DFT results

PbGeSi$_{4}$N$_{8}$ (I$\bar{4}$) was studied in PET-OMat-S (machine-learned potential), where its formation energy equals -0.48 eV per atom.
Be$_{4}$RbAs$_{2}$P (C2/m) was studied in HSE06, where its lattice constant a equals 3.751 Å, its lattice constant c equals 33.82 Å, its density equals 3.654 g/cm³ and its mean distance to the nearest neighbour equals 2.353 Å.
Cu$_{2}$MgSiSe$_{4}$ (Pmn2$_{1}$) (+4.5% equibiaxial strain in (010), other strain components zero) was studied in mBJ, where its theoretical smallest direct gap equals 1.253 eV.
K2SF2Cl4 (I4/mmm) was studied in SevenNet-l3i5 (machine-learned potential), where its lowest optical phonon at the zone centre (negative if imaginary) equals -144.7 cm⁻¹.